rutile TiO2 (P42/mnm), Al on Ti's site, net spin 2 μB at charge +1 and 1 μB at charge 0
functional: DD-r2SCAN
remark: depends on the cell's size; such values missed their lab check
vertical emission energy if radiative (electron capture at charge +1): 1.66 eV

cubic Y2O3 (Ia-3), Ni on Y's site, on the Y site with 6 O neighbours at a mean 2.28 Å, net spin 2 μB at charge -1 and 1 μB at charge -2, in a metastable form at charge -1
functional: r²SCAN
remark: the host also self-traps holes; such energies were too low in their lab check
vertical emission energy if radiative (hole capture at charge -2): 2.05 eV

h-BN (P63/mmc), vacancy of N, net spin 0 μB at charge +1 and 1 μB at charge 0
functional: HSE06
remark: such energies were too low in their lab check
vertical emission energy if radiative (electron capture at charge +1): 1.63 eV
vertical photoionization energy (electron release from charge 0): 3.08 eV
vertical emission energy if radiative (hole capture at charge 0): 2.47 eV
vertical photoionization energy (hole release from charge +1): 3.91 eV

bixbyite indium oxide, point defect Ag_In, on In bonded to 6 O at 2.19 Å on average, magnetization 1 μB per cell at charge +1 and 0 μB per cell at charge 0, not the lowest-energy form at charge +1
functional: DD-r2SCAN
remark: such values missed their lab check
vertical emission energy if radiative (electron capture at charge +1): 1.60 eV
vertical photoionization energy (electron release from charge 0): 3.11 eV

diamond cubic Si (Fd-3m), Au on Si's site next to Sn on Si's site, net spin 1 μB at charge 0 and 0 μB at charge -1
functional: DD-r2SCAN
remark: such values missed their lab check
vertical emission energy if radiative (electron capture at charge 0): 0.25 eV
vertical photoionization energy (electron release from charge -1): 0.52 eV
vertical emission energy if radiative (hole capture at charge -1): 0.63 eV
vertical photoionization energy (hole release from charge 0): 0.90 eV

zinc-blende CdTe (F-43m), Ti on Cd's site, net spin 1 μB at charge +1 and 2 μB at charge 0
functional: r²SCAN
remark: such energies were too low in their lab check
vertical emission energy if radiative (electron capture at charge +1): 0.30 eV
vertical photoionization energy (electron release from charge 0): 0.71 eV
vertical emission energy if radiative (hole capture at charge 0): 0.46 eV
vertical photoionization energy (hole release from charge +1): 0.88 eV

4H-silicon carbide (P63mc), Ge_Si–Al_Si center, both defect sites at hexagonal (h) Si positions, net magnetization 1 μB in charge state 0 and 0 μB in charge state -1
functional: HSE06
remark: the pair isn't bound at some charges; such energies were too low in their lab check
vertical emission energy if radiative (electron capture at charge 0): 2.77 eV
vertical photoionization energy (hole release from charge 0): 0.37 eV

aluminum nitride (AlN), point defect W_Al, total spin moment of 0 μB in the +3 charge state and 1 μB in the +2 charge state
functional: HSE06
remark: such energies were too low in their lab check
vertical emission energy if radiative (electron capture at charge +3): 3.15 eV
vertical photoionization energy (electron release from charge +2): 4.77 eV
vertical emission energy if radiative (hole capture at charge +2): 0.82 eV
vertical photoionization energy (hole release from charge +3): 2.44 eV

aluminum arsenide (AlAs), point defect Ti_Al, total spin moment of 1 μB in the 0 charge state and 2 μB in the -1 charge state
functional: DD-r2SCAN
remark: such values missed their lab check
vertical emission energy if radiative (electron capture at charge 0): 0.46 eV
vertical photoionization energy (electron release from charge -1): 0.73 eV
vertical emission energy if radiative (hole capture at charge -1): 1.61 eV
vertical photoionization energy (hole release from charge 0): 1.89 eV

calcium fluoride (CaF2) (Fm-3m), point defect Va_Ca, total spin moment of 1 μB in the +1 charge state and 0 μB in the 0 charge state
functional: HSE06
remark: such energies were too low in their lab check
vertical emission energy if radiative (electron capture at charge +1): 4.69 eV
vertical photoionization energy (hole release from charge +1): 4.75 eV

α-quartz silica, Va_O–C_Si center, spin state with total moment 0 μB for defect charge 0 and 1 μB for defect charge -1, metastable form of the defect at charge 0
functional: HSE06
remark: it has rearranged away from the named sites; such energies were too low in their lab check
vertical emission energy if radiative (electron capture at charge 0): 0.95 eV
vertical photoionization energy (electron release from charge -1): 4.20 eV
vertical emission energy if radiative (hole capture at charge -1): 3.62 eV
vertical photoionization energy (hole release from charge 0): 6.87 eV

zinc-blende ZnS (F-43m), N on S's site, net spin 1 μB at charge 0 and 0 μB at charge -1
functional: DD-r2SCAN
remark: such values missed their lab check
vertical emission energy if radiative (electron capture at charge 0): 1.43 eV
vertical photoionization energy (hole release from charge 0): 2.51 eV